Formula & Space group & Functional & Result \\
\hline
HfFeSi & Pnma & r2SCAN & r.m.s. amplitude of vibration of hafnium parallel to the a axis at 298 K 0.058 Å; r.m.s. amplitude of vibration of hafnium parallel to the b axis at 298 K 0.058 Å; Hf c-axis RMS displacement at 298 K 0.057 Å; r.m.s. amplitude of vibration of iron parallel to the a axis at 298 K 0.063 Å; r.m.s. amplitude of vibration of iron parallel to the b axis at 298 K 0.071 Å; Fe c-axis RMS displacement at 298 K 0.060 Å \\
monoclinic PRhSb & P2_1/c & r2SCAN & r.m.s. amplitude of vibration of phosphorus parallel to the a axis at 298 K 0.064 Å; r.m.s. amplitude of vibration of phosphorus parallel to the b axis at 298 K 0.062 Å; P c-axis RMS displacement at 298 K 0.063 Å \\
tetragonal Cu2MgSnTe4 & P-42m & r2SCAN+rVV10 & Cu c-axis RMS displacement at 298 K 0.145 Å; square root of the mean-square displacement (MSD) of Cu along an axis normal to c at 298 K 0.137 Å; Mg c-axis RMS displacement at 298 K 0.131 Å; square root of the mean-square displacement (MSD) of Mg along an axis normal to c at 298 K 0.133 Å; Sn c-axis RMS displacement at 298 K 0.108 Å; square root of the mean-square displacement (MSD) of Sn along an axis normal to c at 298 K 0.115 Å \\
orthorhombic BGaO4Sn & Pnma & r2SCAN & r.m.s. amplitude of vibration of gallium parallel to the a axis at 298 K 0.078 Å; r.m.s. amplitude of vibration of gallium parallel to the b axis at 298 K 0.057 Å; Ga c-axis RMS displacement at 298 K 0.072 Å; r.m.s. amplitude of vibration of tin parallel to the a axis at 298 K 0.085 Å; r.m.s. amplitude of vibration of tin parallel to the b axis at 298 K 0.080 Å; Sn c-axis RMS displacement at 298 K 0.074 Å \\
tetragonal Mn11Pd21 & P4/mmm & r2SCAN & Mn c-axis RMS displacement at 298 K 0.080 Å; square root of the mean-square displacement (MSD) of Mn along an axis normal to c at 298 K 0.082 Å; Pd c-axis RMS displacement at 298 K 0.079 Å; square root of the mean-square displacement (MSD) of Pd along an axis normal to c at 298 K 0.075 Å \\
vaterite-type BErO3 & C2/c & r2SCAN & r.m.s. amplitude of vibration of erbium parallel to the a axis at 298 K 0.060 Å; r.m.s. amplitude of vibration of erbium parallel to the b axis at 298 K 0.061 Å; Er c-axis RMS displacement at 298 K 0.057 Å; r.m.s. amplitude of vibration of boron parallel to the a axis at 298 K 0.063 Å; r.m.s. amplitude of vibration of boron parallel to the b axis at 298 K 0.063 Å; B c-axis RMS displacement at 298 K 0.059 Å \\
monoclinic O12P4RbSm & C2/c & r2SCAN & r.m.s. amplitude of vibration of phosphorus parallel to the a axis at 298 K 0.074 Å; r.m.s. amplitude of vibration of phosphorus parallel to the b axis at 298 K 0.088 Å; P c-axis RMS displacement at 298 K 0.081 Å; r.m.s. amplitude of vibration of oxygen parallel to the a axis at 298 K 0.104 Å; r.m.s. amplitude of vibration of oxygen parallel to the b axis at 298 K 0.112 Å; O c-axis RMS displacement at 298 K 0.109 Å \\
trigonal Mg2P2Sr & P-3m1 & r2SCAN & Sr c-axis RMS displacement at 298 K 0.089 Å; square root of the mean-square displacement (MSD) of Sr along an axis normal to c at 298 K 0.090 Å; Mg c-axis RMS displacement at 298 K 0.090 Å; square root of the mean-square displacement (MSD) of Mg along an axis normal to c at 298 K 0.092 Å; P c-axis RMS displacement at 298 K 0.083 Å; square root of the mean-square displacement (MSD) of P along an axis normal to c at 298 K 0.082 Å \\
alpha-Mg2O7V2 & P2_1/c & r2SCAN & r.m.s. amplitude of vibration of magnesium parallel to the a axis at 298 K 0.080 Å; r.m.s. amplitude of vibration of magnesium parallel to the b axis at 298 K 0.078 Å; Mg c-axis RMS displacement at 298 K 0.076 Å; r.m.s. amplitude of vibration of vanadium parallel to the a axis at 298 K 0.067 Å; r.m.s. amplitude of vibration of vanadium parallel to the b axis at 298 K 0.063 Å; V c-axis RMS displacement at 298 K 0.068 Å \\
tetragonal Co2O8SrV2 & I4_1cd & r2SCAN+U & Sr c-axis RMS displacement at 298 K 0.112 Å; square root of the mean-square displacement (MSD) of Sr along an axis normal to c at 298 K 0.106 Å; Co c-axis RMS displacement at 298 K 0.072 Å; square root of the mean-square displacement (MSD) of Co along an axis normal to c at 298 K 0.079 Å; V c-axis RMS displacement at 298 K 0.073 Å; square root of the mean-square displacement (MSD) of V along an axis normal to c at 298 K 0.069 Å \\
monoclinic ordered RuSb1.5P0.5 & Pm & r2SCAN & r.m.s. amplitude of vibration of ruthenium parallel to the a axis at 298 K 0.057 Å; r.m.s. amplitude of vibration of ruthenium parallel to the b axis at 298 K 0.057 Å; Ru c-axis RMS displacement at 298 K 0.057 Å; r.m.s. amplitude of vibration of antimony parallel to the a axis at 298 K 0.062 Å; r.m.s. amplitude of vibration of antimony parallel to the b axis at 298 K 0.065 Å; Sb c-axis RMS displacement at 298 K 0.065 Å \\
Sr2GeO4 & Pna21 & r2SCAN & r.m.s. amplitude of vibration of strontium parallel to the a axis at 298 K 0.082 Å; r.m.s. amplitude of vibration of strontium parallel to the b axis at 298 K 0.094 Å; Sr c-axis RMS displacement at 298 K 0.091 Å; r.m.s. amplitude of vibration of germanium parallel to the a axis at 298 K 0.070 Å; r.m.s. amplitude of vibration of germanium parallel to the b axis at 298 K 0.070 Å; Ge c-axis RMS displacement at 298 K 0.071 Å \\
Ca2ZrTiGe2O10 & P-1 & r2SCAN & r.m.s. amplitude of vibration of calcium parallel to the a axis at 298 K 0.087 Å; r.m.s. amplitude of vibration of calcium parallel to the b axis at 298 K 0.081 Å; Ca c-axis RMS displacement at 298 K 0.135 Å; r.m.s. amplitude of vibration of zirconium parallel to the a axis at 298 K 0.074 Å; r.m.s. amplitude of vibration of zirconium parallel to the b axis at 298 K 0.066 Å; Zr c-axis RMS displacement at 298 K 0.066 Å \\
orthorhombic Pd2Zn & Pnma & r2SCAN & r.m.s. amplitude of vibration of palladium parallel to the a axis at 298 K 0.081 Å; r.m.s. amplitude of vibration of palladium parallel to the b axis at 298 K 0.080 Å; Pd c-axis RMS displacement at 298 K 0.080 Å; r.m.s. amplitude of vibration of zinc parallel to the a axis at 298 K 0.097 Å; r.m.s. amplitude of vibration of zinc parallel to the b axis at 298 K 0.082 Å; Zn c-axis RMS displacement at 298 K 0.084 Å \\
HT-CoLiO2 & - & r2SCAN+U & Li c-axis RMS displacement at 298 K 0.099 Å; square root of the mean-square displacement (MSD) of Li along an axis normal to c at 298 K 0.111 Å; Co c-axis RMS displacement at 298 K 0.055 Å; square root of the mean-square displacement (MSD) of Co along an axis normal to c at 298 K 0.045 Å; O c-axis RMS displacement at 298 K 0.065 Å; square root of the mean-square displacement (MSD) of O along an axis normal to c at 298 K 0.060 Å \\
rhombohedral N2O6Zn & R-3 & r2SCAN & Zn c-axis RMS displacement at 298 K 0.110 Å; square root of the mean-square displacement (MSD) of Zn along an axis normal to c at 298 K 0.112 Å; N c-axis RMS displacement at 298 K 0.102 Å; square root of the mean-square displacement (MSD) of N along an axis normal to c at 298 K 0.105 Å; O c-axis RMS displacement at 298 K 0.132 Å; square root of the mean-square displacement (MSD) of O along an axis normal to c at 298 K 0.125 Å \\
triclinic O5Sc2V & P1 & r2SCAN+U & r.m.s. amplitude of vibration of oxygen parallel to the a axis at 298 K 0.079 Å; r.m.s. amplitude of vibration of oxygen parallel to the b axis at 298 K 0.080 Å; O c-axis RMS displacement at 298 K 0.077 Å \\
alpha-PbO2-type F2Mg & - & r2SCAN & r.m.s. amplitude of vibration of magnesium parallel to the a axis at 298 K 0.078 Å; r.m.s. amplitude of vibration of magnesium parallel to the b axis at 298 K 0.077 Å; Mg c-axis RMS displacement at 298 K 0.074 Å; r.m.s. amplitude of vibration of fluorine parallel to the a axis at 298 K 0.091 Å; r.m.s. amplitude of vibration of fluorine parallel to the b axis at 298 K 0.089 Å; F c-axis RMS displacement at 298 K 0.086 Å \\
monoclinic Ba5LaO6 & C2/m & r2SCAN & r.m.s. amplitude of vibration of oxygen parallel to the a axis at 298 K 0.105 Å; r.m.s. amplitude of vibration of oxygen parallel to the b axis at 298 K 0.106 Å; O c-axis RMS displacement at 298 K 0.105 Å \\
GeSiTe3 & P-31m & r2SCAN+rVV10 & Ge c-axis RMS displacement at 298 K 0.164 Å; square root of the mean-square displacement (MSD) of Ge along an axis normal to c at 298 K 0.118 Å; Si c-axis RMS displacement at 298 K 0.133 Å; square root of the mean-square displacement (MSD) of Si along an axis normal to c at 298 K 0.105 Å; Te c-axis RMS displacement at 298 K 0.133 Å; square root of the mean-square displacement (MSD) of Te along an axis normal to c at 298 K 0.113 Å \\
Cr4AlB6 & Cmmm & r2SCAN & r.m.s. amplitude of vibration of chromium parallel to the a axis at 298 K 0.050 Å; r.m.s. amplitude of vibration of chromium parallel to the b axis at 298 K 0.051 Å; Cr c-axis RMS displacement at 298 K 0.049 Å; r.m.s. amplitude of vibration of aluminum parallel to the a axis at 298 K 0.067 Å; r.m.s. amplitude of vibration of aluminum parallel to the b axis at 298 K 0.052 Å; Al c-axis RMS displacement at 298 K 0.069 Å \\
chalcopyrite GaLiTe2 & I-42d & r2SCAN+rVV10 & Li c-axis RMS displacement at 298 K 0.179 Å; square root of the mean-square displacement (MSD) of Li along an axis normal to c at 298 K 0.162 Å; Ga c-axis RMS displacement at 298 K 0.121 Å; square root of the mean-square displacement (MSD) of Ga along an axis normal to c at 298 K 0.129 Å; Te c-axis RMS displacement at 298 K 0.133 Å; square root of the mean-square displacement (MSD) of Te along an axis normal to c at 298 K 0.127 Å \\
tetragonal IrMgO6Ta & P4_2nm & r2SCAN & Mg c-axis RMS displacement at 298 K 0.065 Å; square root of the mean-square displacement (MSD) of Mg along an axis normal to c at 298 K 0.074 Å; Ir c-axis RMS displacement at 298 K 0.048 Å; square root of the mean-square displacement (MSD) of Ir along an axis normal to c at 298 K 0.051 Å; Ta c-axis RMS displacement at 298 K 0.063 Å; square root of the mean-square displacement (MSD) of Ta along an axis normal to c at 298 K 0.060 Å \\
Ni2O(SO4) & C2/m & r2SCAN+U & r.m.s. amplitude of vibration of nickel parallel to the a axis at 298 K 0.089 Å; r.m.s. amplitude of vibration of nickel parallel to the b axis at 298 K 0.085 Å; Ni c-axis RMS displacement at 298 K 0.097 Å; r.m.s. amplitude of vibration of sulfur parallel to the a axis at 298 K 0.085 Å; r.m.s. amplitude of vibration of sulfur parallel to the b axis at 298 K 0.077 Å; S c-axis RMS displacement at 298 K 0.084 Å \\
monoclinic Ba2FeO4 & P2_1/c & r2SCAN+U & r.m.s. amplitude of vibration of barium parallel to the a axis at 298 K 0.107 Å; r.m.s. amplitude of vibration of barium parallel to the b axis at 298 K 0.090 Å; Ba c-axis RMS displacement at 298 K 0.096 Å; r.m.s. amplitude of vibration of iron parallel to the a axis at 298 K 0.082 Å; r.m.s. amplitude of vibration of iron parallel to the b axis at 298 K 0.078 Å; Fe c-axis RMS displacement at 298 K 0.083 Å \\
monoclinic BaCF & C2/m & r2SCAN & r.m.s. amplitude of vibration of barium parallel to the a axis at 298 K 0.100 Å; r.m.s. amplitude of vibration of barium parallel to the b axis at 298 K 0.105 Å; Ba c-axis RMS displacement at 298 K 0.116 Å; r.m.s. amplitude of vibration of carbon parallel to the a axis at 298 K 0.135 Å; r.m.s. amplitude of vibration of carbon parallel to the b axis at 298 K 0.147 Å; C c-axis RMS displacement at 298 K 0.127 Å \\
orthorhombic CuMgP & Pnma & r2SCAN & r.m.s. amplitude of vibration of magnesium parallel to the a axis at 298 K 0.097 Å; r.m.s. amplitude of vibration of magnesium parallel to the b axis at 298 K 0.098 Å; Mg c-axis RMS displacement at 298 K 0.087 Å; r.m.s. amplitude of vibration of copper parallel to the a axis at 298 K 0.114 Å; r.m.s. amplitude of vibration of copper parallel to the b axis at 298 K 0.104 Å; Cu c-axis RMS displacement at 298 K 0.096 Å \\
zircon-type LuPO4 & I41/amd & r2SCAN & Lu c-axis RMS displacement at 298 K 0.052 Å; square root of the mean-square displacement (MSD) of Lu along an axis normal to c at 298 K 0.062 Å; P c-axis RMS displacement at 298 K 0.049 Å; square root of the mean-square displacement (MSD) of P along an axis normal to c at 298 K 0.061 Å; O c-axis RMS displacement at 298 K 0.068 Å; square root of the mean-square displacement (MSD) of O along an axis normal to c at 298 K 0.083 Å \\
tetragonal Br4S9V4 & P4/nmm & r2SCAN+rVV10 & V c-axis RMS displacement at 298 K 0.123 Å; square root of the mean-square displacement (MSD) of V along an axis normal to c at 298 K 0.107 Å; S c-axis RMS displacement at 298 K 0.147 Å; square root of the mean-square displacement (MSD) of S along an axis normal to c at 298 K 0.130 Å; Br c-axis RMS displacement at 298 K 0.126 Å; square root of the mean-square displacement (MSD) of Br along an axis normal to c at 298 K 0.136 Å \\
Al4GeO8 & C2/m & r2SCAN & r.m.s. amplitude of vibration of aluminum parallel to the a axis at 298 K 0.059 Å; r.m.s. amplitude of vibration of aluminum parallel to the b axis at 298 K 0.054 Å; Al c-axis RMS displacement at 298 K 0.058 Å; r.m.s. amplitude of vibration of germanium parallel to the a axis at 298 K 0.062 Å; r.m.s. amplitude of vibration of germanium parallel to the b axis at 298 K 0.049 Å; Ge c-axis RMS displacement at 298 K 0.053 Å \\
PdSe2O5 & C2/c & r2SCAN+rVV10 & r.m.s. amplitude of vibration of palladium parallel to the a axis at 298 K 0.096 Å; r.m.s. amplitude of vibration of palladium parallel to the b axis at 298 K 0.094 Å; Pd c-axis RMS displacement at 298 K 0.113 Å; r.m.s. amplitude of vibration of selenium parallel to the a axis at 298 K 0.097 Å; r.m.s. amplitude of vibration of selenium parallel to the b axis at 298 K 0.094 Å; Se c-axis RMS displacement at 298 K 0.114 Å \\
Sc6NbO12 & R-3 & r2SCAN & Sc c-axis RMS displacement at 298 K 0.079 Å; square root of the mean-square displacement (MSD) of Sc along an axis normal to c at 298 K 0.084 Å; Nb c-axis RMS displacement at 298 K 0.075 Å; square root of the mean-square displacement (MSD) of Nb along an axis normal to c at 298 K 0.089 Å; O c-axis RMS displacement at 298 K 0.085 Å; square root of the mean-square displacement (MSD) of O along an axis normal to c at 298 K 0.093 Å \\